Calculated properties

We ran hybrid DFT (HSE06) on a NiPt3Co4(0 1 0) slab in Immm, orthorhombic (5.6-Å-thick slab) (remark: doubtful: the cells may be in different spin or electronic states, so their differences needn't come from the stated change) and found that its work function is 4.60 eV.
When InAu5Y4 in P4/mmm, tetragonal is calculated with DFT-PBEsol, the volume is 21.9 Å³ per atom.